Computed values

Q: What does HSE06 on r²SCAN geometries give for an In atom (neighbours O at 2.12, 2.13, 2.15, 2.16 and 2.22 Å; nearest metal Ga at 3.15 Å; 4.81 Å from the defect) at an O vacancy (charge +1; the missing O was bonded to 2 Ga; nearest metals Ga at 1.7 Å, Ga at 1.9 Å, Ga at 2.6 Å, In at 3.3 Å and In at 3.6 Å) in In-Ga-O in the amorphous phase (In:Ga at. ratio 1:2) (remark: not checked against measurements; a learned potential made the glass; this method's Ga and In couplings were 30 to 70% too small in two measured radicals; the isotropic part lacks core polarization; this form is never the stable one in HSE06)?
A: The A_iso(¹¹⁵In) is 114 MHz, the principal hyperfine parameter Aii of ¹¹⁵In (smallest in magnitude) is 107 MHz, the ¹¹⁵In A-tensor principal value (middle by absolute value) is 108 MHz and the principal value of A(¹¹⁵In) with the largest magnitude is 126 MHz.